First-principles data

Crystal & Case & Theory & Remark & ¹⁷O quadrupole coupling constant (C_Q) [MHz] \\
\hline
low-density a-InGaZnO$_4$ model with ρ = 5.53 g·cm⁻³ & O atom (bonded to 2 Ga and 1 Zn; 2.81 Å from the defect) at interstitial H (charge -1; as a hydroxyl; nearest metals Ga at 2.3 Å, Zn at 2.4 Å, Zn at 2.7 Å, Ga at 2.8 Å and In at 2.9 Å) & HSE06 on r²SCAN geometries & such values missed their lab check; a learned potential made the glass; metals trap two of the electrons, and in HSE06 such forms are almost never as stable as charge +1 & 5.45 \\